At the r2SCAN level, a Zn atom (bonded to 4 O; 2.80 Å from the defect) at interstitial H (charge +1; as a hydroxyl; nearest metals Zn at 2.5 Å, Zn at 2.5 Å, Zn at 2.6 Å, Zn at 2.8 Å and Zn at 2.9 Å) in amorphous Ga-Zn mixed oxide with a molar Ga-to-Zn ratio of 1:5 (remark: such values missed their lab check; a learned potential made the glass; includes a lasting rearrangement of the glass) shows a ⁶⁷Zn quadrupole coupling constant (C_Q) of -11.9 MHz and an asymmetry parameter of the nuclear quadrupole interaction of 0.84.
According to r2SCAN, a Zn atom (bonded to 4 O; 2.50 Å from the defect) at interstitial H (charge -1; as a hydroxyl; nearest metals Zn at 2.4 Å, Zn at 2.5 Å, Zn at 2.6 Å, Zn at 2.8 Å and In at 3.3 Å) in amorphous In-Zn mixed oxide with a molar In-to-Zn ratio of 1:1 (remark: such values missed their lab check; a learned potential made the glass; it may ionize in a larger cell; metals trap two of the electrons, and in HSE06 such forms are almost never as stable as charge +1) has a ⁶⁷Zn quadrupole coupling constant (C_Q) of 14.0 MHz and an asymmetry parameter of the nuclear quadrupole interaction of 0.50.
At the LAK on r²SCAN geometries level, a Zn atom (bonded to 5 O; 3.54 Å from the defect) at an O vacancy (charge +2; the missing O was bonded to 2 In, 1 Ga and 1 Zn; nearest metals Ga at 1.6 Å, Zn at 1.9 Å, In at 2.5 Å, In at 2.7 Å and In at 3.3 Å) in In-Ga-Zn oxide (amorphous, 2:1:2 metal atomic ratio) (remark: such values missed their lab check; a learned potential made the glass; includes a lasting rearrangement of the glass) shows a ⁶⁷Zn quadrupole coupling constant (C_Q) of -8.7 MHz.
At the HSE06 on r²SCAN geometries level, a Zn atom (neighbours O at 1.94, 2.00 and 2.13 Å; H at 1.54 Å; nearest metal Zn at 2.83 Å; 1.54 Å from the defect) at an O vacancy with one H 3.9 Å away (charge -1; as H on metal; the missing O was bonded to 2 Ga and 1 Zn; the metals nearest to the vacant site are Ga at 1.3 Å, Ga at 2.1 Å, In at 2.1 Å, Ga at 3.3 Å and Ga at 3.4 Å) in In-Ga-Zn oxide (amorphous, 1:2:1 metal atomic ratio) (remark: such values missed their lab check; a learned potential made the glass; metals trap two of the electrons, and in HSE06 such forms are almost never as stable as charge +1; the sign means little, as η is near 1) shows a ⁶⁷Zn quadrupole coupling constant (C_Q) of -28.6 MHz and an asymmetry parameter of the nuclear quadrupole interaction of 0.97.
At the HSE06 on r²SCAN geometries level, a Zn atom (bonded to 5 O; 3.45 Å from the defect) at an O vacancy (charge +2; the missing O was bonded to 1 Ga and 2 Zn; nearest metals Zn at 1.8 Å, Ga at 1.9 Å, Zn at 2.2 Å, Ga at 3.1 Å and Zn at 3.4 Å) in amorphous Ga-Zn oxide (Ga:Zn = 1:2) (remark: such values missed their lab check; a learned potential made the glass; includes a lasting rearrangement of the glass) shows a ⁶⁷Zn quadrupole coupling constant (C_Q) of 20.7 MHz.
According to LAK on r²SCAN geometries, a Zn atom (bonded to 5 O at 2.04 to 2.35 Å) in amorphous In-Zn oxide (In:Zn = 1:5) (defect-free, quenched sample 6) (remark: such values missed their lab check; a learned potential made the glass) has a ⁶⁷Zn quadrupole coupling constant (C_Q) of 5.7 MHz.
At the r2SCAN level, a Zn atom (bonded to 4 O; 2.34 Å from the defect) at interstitial H (charge +1; as a hydroxyl; nearest metals Zn at 2.3 Å, Zn at 2.4 Å, In at 2.5 Å, Zn at 2.5 Å and Zn at 2.6 Å) in amorphous In-Zn oxide (In:Zn = 1:2) (remark: such values missed their lab check; a learned potential made the glass) shows a ⁶⁷Zn quadrupole coupling constant (C_Q) of -12.9 MHz and an asymmetry parameter of the nuclear quadrupole interaction of 0.72.
According to r²SCAN with semicore states, a Zn atom (bonded to 4 O at 1.89 to 1.99 Å) in amorphous Ga-Zn oxide (Ga:Zn = 2:1) (defect-free, quenched sample 6) (remark: such values missed their lab check; a learned potential made the glass) has a ⁶⁷Zn quadrupole coupling constant (C_Q) of 17.7 MHz.
According to HSE06 on r²SCAN geometries, a Zn atom (bonded to 4 O; 3.66 Å from the defect) at an O vacancy (charge +2; the missing O was bonded to 1 In, 1 Ga and 2 Zn; nearest metals Zn at 2.1 Å, Zn at 2.3 Å, In at 2.4 Å, Ga at 2.4 Å and Zn at 3.3 Å) in In-Ga-Zn oxide (amorphous, 2:1:3 metal atomic ratio) (remark: such values missed their lab check; a learned potential made the glass) has a ⁶⁷Zn quadrupole coupling constant (C_Q) of 16.3 MHz.
At the r²SCAN with semicore states level, a Zn atom (bonded to 5 O at 1.97 to 2.21 Å) in amorphous InGaZnO4 quenched at 3 K/ps (defect-free, quenched sample 6) (remark: such values missed their lab check; a learned potential made the glass) shows a ⁶⁷Zn quadrupole coupling constant (C_Q) of 12.4 MHz.
At the LAK on r²SCAN geometries level, a Zn atom (bonded to 4 O at 1.92 to 2.09 Å) in amorphous Ga-Zn mixed oxide with a molar Ga-to-Zn ratio of 1:1 (defect-free, quenched sample 6) (remark: such values missed their lab check; a learned potential made the glass) shows a ⁶⁷Zn quadrupole coupling constant (C_Q) of 21.4 MHz.
At the r2SCAN level, a Zn atom (neighbours O at 1.95, 2.00, 2.14 and 2.19 Å; H at 1.65 Å; nearest metal Zn at 2.79 Å; 1.65 Å from the defect) at interstitial H (charge -1; as H on metal; nearest metals Zn at 1.7 Å, Zn at 1.8 Å, Zn at 2.4 Å, Zn at 3.0 Å and Zn at 3.3 Å) in amorphous In-Zn mixed oxide with a molar In-to-Zn ratio of 1:3 (remark: such values missed their lab check; a learned potential made the glass; it may ionize in a larger cell; usually not the lowest form at this charge) shows a ⁶⁷Zn quadrupole coupling constant (C_Q) of 7.8 MHz and an asymmetry parameter of the nuclear quadrupole interaction of 0.57.